DFT results

Crystal  Symmetry  Theory  Result
rhombohedral I$_{6}$MnPbRb$_{2}$  No. 148  r2SCAN+U+rVV10  magnitude of the Mn spin magnetic moment with spin-orbit coupling 4.61 μ_B
Rb2NaNpO4  P2/m  r2SCAN+U  magnitude of the Np spin magnetic moment with spin-orbit coupling 1.63 μ_B; net spin moment with SOC 1.90 μB per formula unit
monoclinic NaO$_{6}$PuSr$_{2}$  No. 14  r²SCAN  magnitude of the Pu spin magnetic moment with spin-orbit coupling 1.07 μ_B; net spin moment with SOC 0.97 μB per formula unit
α-NiO$_{6}$PbSe$_{2}$  -  r2SCAN+U  magnitude of the Ni spin magnetic moment with spin-orbit coupling 1.71 μ_B
cubic URu₂Zn₂₀  Fd-3m  r²SCAN  magnitude of the U spin magnetic moment with spin-orbit coupling 2.11 μ_B; net spin moment with SOC 2.28 μB per formula unit
rhombohedral Cd$_{3}$Na$_{3}$O$_{8}$Os  No. 166  r²SCAN  magnitude of the Os spin magnetic moment with spin-orbit coupling 0.44 μ_B; net spin moment with SOC 0.93 μB per formula unit
hexagonal Fe$_{3}$MnTa$_{2}$  No. 194  r²SCAN  magnitude of the Mn spin magnetic moment with spin-orbit coupling 2.59 μ_B; net spin moment with SOC 2.07 μB per formula unit
monoclinic Ac$_{4}$CuO$_{7}$  No. 12  r2SCAN+U  magnitude of the Cu spin magnetic moment with spin-orbit coupling 0.52 μ_B
orthorhombic Mn$_{3}$Pt$_{4}$Zn  No. 47  r²SCAN  magnitude of the Mn spin magnetic moment with spin-orbit coupling 4.04 μ_B; net spin moment with SOC 4.79 μB per formula unit
monoclinic Br$_{6}$HgNb  No. 12  r2SCAN+rVV10  magnitude of the Nb spin magnetic moment with spin-orbit coupling 0.55 μ_B
rhombohedral CmAuAl$_{4}$Ge$_{2}$  No. 166  r²SCAN  size of the spin moment μ$_{S}$ per curium atom with spin-orbit interaction included 6.69 μ_B; net spin moment with SOC 7.04 μB per formula unit
TlNpNbO6  P-31c  r2SCAN+U  magnitude of the Np spin magnetic moment with spin-orbit coupling 0.97 μ_B; net spin moment with SOC 0.94 μB per formula unit
trigonal Br$_{9}$Li$_{2}$PuRb$_{3}$  No. 164  r2SCAN+rVV10  magnitude of the Pu spin magnetic moment with spin-orbit coupling 3.81 μ_B
FrNiFeF6  Imma  r2SCAN+U  magnitude of the Ni spin magnetic moment with spin-orbit coupling 1.73 μ_B; magnitude of the Fe spin magnetic moment with spin-orbit coupling 4.07 μ_B; net spin moment with SOC 3.00 μB per formula unit
orthorhombic Ba$_{2}$Br$_{8}$PuRb  No. 47  r2SCAN+rVV10  magnitude of the Pu spin magnetic moment with spin-orbit coupling 4.71 μ_B; net spin moment with SOC 4.86 μB per formula unit
monoclinic EuNa$_{4}$Po$_{6}$Si$_{2}$  No. 5  r2SCAN+rVV10  magnitude of the Eu spin magnetic moment with spin-orbit coupling 6.90 μ_B; net spin moment with SOC 6.99 μB per formula unit